Osmium replacing hafnium in m-hafnium oxide (spin state with total moment 1 μB for defect charge +3 and 2 μB for defect charge +2) was studied in HISS (remark: the host also self-traps holes; such values missed their lab check), where its optical ionization energy (vertical) for hole detrapping from charge +3 equals 1.59 eV.
Within DD-r²SCAN, Nb on Si's site in α-quartz SiO2 (space group P3221) (net spin 2 μB at charge -1 and 1 μB at charge -2) (remark: such values missed their lab check) is found to have a vertical optical ionization energy, electron to the conduction band, initial charge state -2 of 5.16 eV and a vertical luminescence energy for valence-band hole capture, initial defect charge -2 of 5.42 eV.
Germanium replacing aluminum in 2H-aluminum nitride (spin state with total moment 1 μB for defect charge 0 and 0 μB for defect charge -1) was studied in r2SCAN (remark: one charge is never the lowest (negative U); such energies were too low in their lab check), where its vertical optical ionization energy, electron to the conduction band, initial charge state -1 equals 2.49 eV and its vertical luminescence energy for valence-band hole capture, initial defect charge -1 equals 2.41 eV.
Phosphorus replacing aluminum in α-alumina (spin state with total moment 0 μB for defect charge +2 and 1 μB for defect charge +1) was studied in HISS (remark: one charge is never the lowest (negative U); such values missed their lab check), where its vertical optical ionization energy, electron to the conduction band, initial charge state +1 equals 6.76 eV and its vertical luminescence energy for valence-band hole capture, initial defect charge +1 equals 2.68 eV.
Within r2SCAN, a complex of hydrogen in an interstitial position and the oxygen self-interstitial in InGaZnO4 (IGZO) (space group P2/m) (ordered cation arrangement, net magnetization 1 μB (q = 0), 0 μB (q = -1)) (remark: one charge is never the lowest (negative U); such energies were too low in their lab check) is found to have a vertical optical ionization energy, electron to the conduction band, initial charge state -1 of 1.71 eV, a vertical luminescence energy for valence-band hole capture, initial defect charge -1 of 0.08 eV and an optical ionization energy (vertical) for hole detrapping from charge 0 of 1.79 eV.
Cobalt replacing hafnium in ordered Hf0.5Zr0.5O2 (space group Pc) (total magnetic moment 4 μB for q = +1 and 5 μB for q = 0, metastable configuration at q = +1) was studied in HISS (remark: the same atoms are lower as another defect; may be a broken-symmetry spin state; the host also self-traps holes; such values missed their lab check), where its optical ionization energy (vertical) for hole detrapping from charge +1 equals 2.27 eV.
A complex of magnesium replacing silicon and a nitrogen vacancy in β-silicon nitride (N site with 3 Si ligands, mean bond length 1.74 Å, net spin moment 1 μB when the charge is -2 and 0 μB when it is -3) was studied in r2SCAN (remark: the pair isn't bound at some charges; such energies were too low in their lab check), where its vertical optical ionization energy, electron to the conduction band, initial charge state -3 equals 1.46 eV and its vertical luminescence energy for valence-band hole capture, initial defect charge -3 equals 3.53 eV.
Within r2SCAN, chromium replacing indium in bixbyite indium oxide (space group Ia-3) (In site with O coordination number 6 and average bond distance 2.18 Å, supercell moment 2 μB for charge +1, 3 μB for charge 0, metastable atomic arrangement for charge +1) (remark: the host also self-traps holes; such energies were too low in their lab check) is found to have an optical ionization energy (vertical) for hole detrapping from charge +1 of 1.52 eV.
Within r2SCAN, zinc replacing lanthanum in hexagonal lanthanum oxide (spin state with total moment 1 μB for defect charge -2 and 0 μB for defect charge -3) (remark: one charge is never the lowest (negative U); such energies were too low in their lab check) is found to have a vertical optical ionization energy, electron to the conduction band, initial charge state -3 of 2.03 eV.
Platinum replacing gallium in β-gallium oxide (Ga site with 6 O ligands, mean bond length 2.00 Å, net spin moment 0 μB when the charge is +1 and 1 μB when it is 0) was studied in HSE06 (remark: such energies were too low in their lab check), where its vertical optical ionization energy, electron to the conduction band, initial charge state 0 equals 2.25 eV.
Tantalum replacing silicon in 4H-silicon carbide (at the k site of Si, total magnetic moment 1 μ_B for q = 0 and 2 μ_B for q = -1) was studied in r2SCAN (remark: one charge would lose its carrier to a band; such energies were too low in their lab check), where its vertical optical ionization energy, electron to the conduction band, initial charge state -1 equals 0.22 eV and its vertical luminescence energy for valence-band hole capture, initial defect charge -1 equals 2.38 eV.
Within HISS, a vacancy of O in Si2N2O (space group Cmc21) (net spin 1 μB at charge -1 and 0 μB at charge -2) (remark: a lower electronic state was found; such values missed their lab check) is found to have a vertical optical ionization energy, electron to the conduction band, initial charge state -2 of 2.27 eV and a vertical luminescence energy for valence-band hole capture, initial defect charge -2 of 5.16 eV.
Si on Ga's site next to a vacancy of As in zinc-blende GaAs (space group F-43m) (net spin 0 μB at charge 0 and 1 μB at charge -1) was studied in HISS (remark: the same atoms are lower as another defect; such values missed their lab check), where its vertical optical ionization energy, electron to the conduction band, initial charge state -1 equals 0.75 eV and its vertical luminescence energy for valence-band hole capture, initial defect charge -1 equals 0.97 eV.
Within r2SCAN, germanium replacing zirconium in monoclinic zirconia (spin state with total moment 0 μB for defect charge 0 and 1 μB for defect charge -1) (remark: one charge is never the lowest (negative U); such energies were too low in their lab check) is found to have a vertical optical ionization energy, electron to the conduction band, initial charge state -1 of 2.65 eV.